Calculated properties

At the the Bethe-Salpeter equation (on r2SCAN's bands) level, wolframite TaInO4 shows a binding energy of the lowest singlet exciton by the Bethe-Salpeter equation of 0.733 eV, a height of the first bright exciton above the lowest singlet of 111 meV, a total oscillator strength of the first bright exciton of 0.14 per nm³, a best-polarised oscillator strength of the first bright exciton of 0.4 per nm³ and a height of the lowest singlet exciton above the lowest triplet of 109.1 meV.

At the the Bethe-Salpeter equation (on r2SCAN's bands) level, BeP2O4F4 (C2, monoclinic) (gap: G0W0) shows a binding energy of the lowest singlet exciton by the Bethe-Salpeter equation of 2.322 eV, a height of the first bright exciton above the lowest singlet of 336 meV, a separation of the lowest singlet from the first that isn't dark of 0.000 meV, a total oscillator strength of the first bright exciton of 0.12 per nm³, a best-polarised oscillator strength of the first bright exciton of 0.4 per nm³ and a height of the lowest singlet exciton above the lowest triplet of 375.1 meV.